Computed values

According to HSE06, B-site Si (Si_B) in h-boron nitride (P6₃/mmc) (at the measured lattice, charge 0, spin 1/2, about C3v symmetry, nucleus: B with 3 N at 1.45 Å, 4.05 Å from the atom with the most spin, mean of 3 alike) (remark: in a test radical the isotropic part was over 25% off the all-electron value) has an a_iso(¹¹B) of -0.10 MHz and a b(¹¹B) (A∥ = a + 2b) of 0.46 MHz.